InSbSe3, sheet
functional: HSE06
E_vac − E_CBM: 4.62 eV